Heusler SnCuRh2 (space group Fm-3m) / DFT (PBE) / a: 6.216 angstrom; vs expt.: a = 6.146 Å (L21 Heusler, powder, 298 K)
KSbSe2 (space group P-1) / vdW-DF-cx / a: 6.427 angstrom / unit-cell parameter b: 6.390 angstrom / cell length c: 12.463 angstrom / unit-cell parameter α: 99.33 deg / crystallographic angle β: 99.98 deg / angle between the a and b axes: 102.94 deg